Relaxed structures from a DFT study of aniline adsorbed on Si(111), with one F on each top Si atom

They can include metastable forms and reference structures, such as a clean host or a free molecule. Learned potentials proposed many of the starting structures, and made any amorphous part.

A slab (C6F9H16NSi54), relaxed in r2SCAN+rVV10 with the first 27 atoms held:
86
Lattice="11.531 0 0 -5.7655 9.9862 0 0 0 31" pbc="T T F"
H 1.922 1.11 5
H 5.766 1.11 5
H 9.609 1.11 5
H 0 4.438 5
H 3.844 4.438 5
H 7.687 4.438 5
H -1.922 7.767 5
H 1.922 7.767 5
H 5.766 7.767 5
Si 1.922 1.11 6.495
Si 5.766 1.11 6.495
Si 9.609 1.11 6.495
Si 0 4.438 6.495
Si 3.844 4.438 6.495
Si 7.687 4.438 6.495
Si -1.922 7.767 6.495
Si 1.922 7.767 6.495
Si 5.766 7.767 6.495
Si 0 0 7.28
Si 3.844 0 7.28
Si 7.687 0 7.28
Si -1.922 3.329 7.28
Si 1.922 3.329 7.28
Si 5.766 3.329 7.28
Si -3.844 6.657 7.28
Si 0 6.657 7.28
Si 3.844 6.657 7.28
Si -1.911 3.323 9.611
Si 1.924 3.33 9.629
Si 5.763 3.33 9.625
Si 0.004 6.672 9.634
Si 3.844 6.657 9.629
Si 7.685 6.659 9.625
Si -1.916 9.983 9.637
Si 1.911 9.975 9.634
Si 5.765 9.984 9.629
Si 0.004 2.217 10.412
Si 3.845 2.218 10.417
Si 7.696 2.219 10.373
Si -1.918 5.54 10.374
Si 1.922 5.55 10.416
Si 5.766 5.547 10.416
Si -3.842 8.876 10.416
Si 3.842 8.876 10.416
Si -0.006 8.879 10.48
Si 7.704 2.224 12.709
Si -1.919 5.531 12.709
Si 0.004 2.217 12.768
Si 3.844 2.222 12.774
Si 5.768 5.547 12.773
Si 1.922 5.552 12.773
Si -3.847 8.876 12.773
Si 3.84 8.874 12.773
Si -0.018 8.886 12.875
Si 1.924 1.109 13.53
Si 9.605 1.112 13.511
Si 5.794 1.159 13.522
Si -0.005 4.44 13.511
Si 3.844 4.439 13.532
Si 7.7 4.43 13.497
Si -1.953 7.717 13.523
Si 5.764 7.766 13.532
Si 1.926 7.764 13.556
F 1.899 1.123 15.129
F 9.566 1.123 15.116
F 5.926 1.376 15.105
F 3.844 4.443 15.137
F 7.73 4.413 15.101
F -0.034 4.469 15.116
F -2.081 7.496 15.106
F 5.763 7.766 15.136
F 1.981 7.733 15.163
N -0.469 9.14 16.753
H -0.433 8.147 16.926
H 0.422 9.58 16.928
C -1.562 9.791 17.333
H 5.17 1.726 17.42
H -2.796 8.031 17.41
C 4.255 1.177 17.607
C -2.746 9.096 17.602
C 3.145 1.832 18.117
C -3.85 9.763 18.113
H 3.207 2.895 18.32
H -4.757 9.205 18.312
C 1.965 1.142 18.369
H 1.1 1.659 18.764

A slab (C6F9H16NSi54), relaxed in r2SCAN+rVV10 with the first 27 atoms held:
86
Lattice="11.531 0 0 -5.7655 9.9862 0 0 0 31" pbc="T T F"
H 1.922 1.11 5
H 5.766 1.11 5
H 9.609 1.11 5
H 0 4.438 5
H 3.844 4.438 5
H 7.687 4.438 5
H -1.922 7.767 5
H 1.922 7.767 5
H 5.766 7.767 5
Si 1.922 1.11 6.495
Si 5.766 1.11 6.495
Si 9.609 1.11 6.495
Si 0 4.438 6.495
Si 3.844 4.438 6.495
Si 7.687 4.438 6.495
Si -1.922 7.767 6.495
Si 1.922 7.767 6.495
Si 5.766 7.767 6.495
Si 0 0 7.28
Si 3.844 0 7.28
Si 7.687 0 7.28
Si -1.922 3.329 7.28
Si 1.922 3.329 7.28
Si 5.766 3.329 7.28
Si -3.844 6.657 7.28
Si 0 6.657 7.28
Si 3.844 6.657 7.28
Si 0.001 0 9.628
Si 3.845 -0.001 9.625
Si 7.688 -0.001 9.626
Si -1.919 3.327 9.625
Si 1.92 3.327 9.625
Si 5.766 3.342 9.638
Si 3.863 6.65 9.638
Si 7.669 6.65 9.638
Si 0.001 6.671 9.613
Si 0.001 2.218 10.419
Si 3.846 2.218 10.405
Si 7.687 2.219 10.405
Si -1.917 5.556 10.376
Si 1.919 5.556 10.376
Si -3.841 8.874 10.407
Si 0.001 8.883 10.419
Si 3.844 8.874 10.409
Si 5.767 5.54 10.509
Si -1.91 5.559 12.711
Si 1.91 5.56 12.711
Si 0.001 2.22 12.778
Si 3.841 2.215 12.756
Si 7.691 2.214 12.756
Si -3.844 8.871 12.759
Si 0.001 8.883 12.779
Si 3.846 8.871 12.76
Si 5.766 5.522 12.921
Si 1.925 1.102 13.522
Si 5.766 1.121 13.526
Si 9.608 1.103 13.522
Si 3.774 4.42 13.537
Si 7.758 4.419 13.537
Si 0.001 4.453 13.499
Si -1.923 7.761 13.515
Si 1.925 7.761 13.515
Si 5.768 7.786 13.552
F 1.948 1.103 15.127
F 5.767 1.132 15.135
F 9.586 1.104 15.127
F 3.437 4.354 15.106
F 8.096 4.352 15.105
F 0.002 4.49 15.102
F -1.93 7.728 15.119
F 1.933 7.727 15.12
F 5.771 7.933 15.143
N 5.766 4.069 16.597
H 4.929 3.535 16.776
H 6.594 3.522 16.778
C 5.775 5.333 17.202
H 3.631 5.507 17.279
H 7.921 5.47 17.287
C 4.576 5.996 17.486
C 6.984 5.975 17.49
C 6.988 7.248 18.042
C 4.593 7.268 18.038
H -3.595 7.726 18.259
H 3.652 7.763 18.251
C 5.795 7.906 18.319
H 5.803 8.9 18.747

A slab (C6F9H16NSi54), relaxed in r2SCAN+rVV10 with the first 27 atoms held:
86
Lattice="11.531 0 0 -5.7655 9.9862 0 0 0 31" pbc="T T F"
H 1.922 1.11 5
H 5.766 1.11 5
H 9.609 1.11 5
H 0 4.438 5
H 3.844 4.438 5
H 7.687 4.438 5
H -1.922 7.767 5
H 1.922 7.767 5
H 5.766 7.767 5
Si 1.922 1.11 6.495
Si 5.766 1.11 6.495
Si 9.609 1.11 6.495
Si 0 4.438 6.495
Si 3.844 4.438 6.495
Si 7.687 4.438 6.495
Si -1.922 7.767 6.495
Si 1.922 7.767 6.495
Si 5.766 7.767 6.495
Si 0 0 7.28
Si 3.844 0 7.28
Si 7.687 0 7.28
Si -1.922 3.329 7.28
Si 1.922 3.329 7.28
Si 5.766 3.329 7.28
Si -3.844 6.657 7.28
Si 0 6.657 7.28
Si 3.844 6.657 7.28
Si 1.927 3.331 9.625
Si 5.767 3.332 9.629
Si 9.604 3.325 9.612
Si -3.845 6.672 9.634
Si 0.005 6.659 9.625
Si 3.846 6.658 9.63
Si -5.753 9.977 9.634
Si -1.924 9.984 9.637
Si 1.925 9.984 9.629
Si -0.003 2.22 10.379
Si 3.847 2.22 10.416
Si 7.689 2.218 10.408
Si -1.921 5.542 10.377
Si 1.925 5.548 10.416
Si 5.77 5.551 10.417
Si 0.003 8.876 10.418
Si 3.85 8.876 10.418
Si -3.834 8.881 10.476
Si -0.01 2.226 12.716
Si -1.92 5.534 12.714
Si 3.85 2.224 12.772
Si 7.691 2.219 12.761
Si 1.925 5.548 12.774
Si 5.771 5.555 12.774
Si 0.008 8.876 12.774
Si 3.853 8.876 12.775
Si -3.819 8.89 12.867
Si 5.774 1.111 13.522
Si 9.618 1.115 13.513
Si 1.905 1.162 13.528
Si -0.006 4.433 13.5
Si 3.851 4.441 13.533
Si 7.698 4.44 13.512
Si -1.886 7.722 13.527
Si 1.929 7.767 13.534
Si 5.771 7.769 13.555
F 5.811 1.131 15.119
F 9.651 1.128 15.117
F 1.789 1.371 15.113
F -0.033 4.418 15.104
F 3.849 4.442 15.137
F 7.726 4.462 15.117
F -1.772 7.511 15.113
F 1.932 7.763 15.138
F 5.729 7.742 15.163
N -3.228 9.232 16.838
H -3.288 8.244 17.029
H -4.096 9.706 17.032
H 2.78 1.828 17.419
H -0.919 8.056 17.43
C -2.093 9.858 17.358
C 3.679 1.25 17.597
C -0.925 9.127 17.602
C 4.828 1.876 18.059
C 0.217 9.764 18.064
H 4.811 2.945 18.237
H 1.11 9.177 18.248
C 5.989 1.148 18.294
H 6.884 1.641 18.652

A slab (C6F9H16NSi54), relaxed in r2SCAN+rVV10 with the first 27 atoms held:
86
Lattice="11.531 0 0 -5.7655 9.9862 0 0 0 31" pbc="T T F"
H 1.922 1.11 5
H 5.766 1.11 5
H 9.609 1.11 5
H 0 4.438 5
H 3.844 4.438 5
H 7.687 4.438 5
H -1.922 7.767 5
H 1.922 7.767 5
H 5.766 7.767 5
Si 1.922 1.11 6.495
Si 5.766 1.11 6.495
Si 9.609 1.11 6.495
Si 0 4.438 6.495
Si 3.844 4.438 6.495
Si 7.687 4.438 6.495
Si -1.922 7.767 6.495
Si 1.922 7.767 6.495
Si 5.766 7.767 6.495
Si 0 0 7.28
Si 3.844 0 7.28
Si 7.687 0 7.28
Si -1.922 3.329 7.28
Si 1.922 3.329 7.28
Si 5.766 3.329 7.28
Si -3.844 6.657 7.28
Si 0 6.657 7.28
Si 3.844 6.657 7.28
Si 3.845 0.001 9.629
Si 1.925 3.327 9.629
Si 5.763 3.327 9.63
Si 9.608 3.328 9.625
Si 0.001 6.658 9.629
Si 3.845 6.657 9.629
Si 7.687 6.651 9.623
Si 1.922 9.984 9.629
Si 5.765 9.984 9.627
Si -0.001 2.219 10.403
Si 3.846 2.217 10.425
Si 7.688 2.217 10.409
Si -1.92 5.546 10.409
Si 1.924 5.546 10.411
Si 5.767 5.545 10.414
Si -3.841 8.868 10.395
Si 0.001 8.876 10.417
Si 3.845 8.875 10.415
Si -3.841 8.862 12.741
Si -0.002 2.219 12.754
Si 3.842 2.215 12.787
Si 7.687 2.216 12.763
Si -1.92 5.547 12.764
Si 1.926 5.547 12.767
Si 5.768 5.544 12.77
Si 0.001 8.877 12.774
Si 3.847 8.875 12.772
Si 1.911 1.089 13.491
Si 5.77 1.108 13.536
Si 9.612 1.111 13.52
Si 0.004 4.436 13.514
Si 3.846 4.439 13.532
Si 7.693 4.433 13.523
Si -1.922 7.765 13.524
Si 1.924 7.765 13.526
Si 5.772 7.765 13.523
F 1.854 1.028 15.084
F 5.802 1.113 15.14
F 9.614 1.125 15.129
F -0.002 4.442 15.126
F 7.706 4.424 15.129
F 3.853 4.473 15.137
F -1.933 7.758 15.128
F 1.926 7.759 15.132
F 5.783 7.771 15.127
H -0.348 3.433 17.227
H 2.031 3.833 17.34
H 4.271 2.813 17.415
C 2.139 2.772 17.543
H -1.037 1.933 17.569
C 3.398 2.195 17.586
C 0.995 1.988 17.748
N -0.261 2.557 17.715
C 3.548 0.834 17.841
H 4.533 0.387 17.87
C 1.15 0.622 18.022
C 2.414 0.058 18.063
H 0.271 0.009 18.185
H -3.251 8.983 18.264
